Calculated properties

gaseous WCl4(OiPr)2, name: tetrachlorodiisopropoxotungsten / G0W0@ωB97X-D3(BJ)//ωB97X-D3(BJ) (remark: not checked against measurements) / BE of occupied level 25 (levels counted from the highest, degeneracies grouped): 16.9 eV / BE of occupied level 26 (levels counted from the highest, degeneracies grouped): 17.8 eV / BE of occupied level 27 (levels counted from the highest, degeneracies grouped): 19.7 eV / BE of occupied level 28 (levels counted from the highest, degeneracies grouped): 20.4 eV / BE of occupied level 29 (levels counted from the highest, degeneracies grouped): 22.9 eV / BE of occupied level 30 (levels counted from the highest, degeneracies grouped): 24.1 eV
gaseous WF6(NHMe2), name: (dimethylamine)hexafluorotungsten / G0W0@ωB97X-D3(BJ)//ωB97X-D3(BJ) (remark: not checked against measurements) / BE of occupied level 25 (levels counted from the highest, degeneracies grouped): 37.0 eV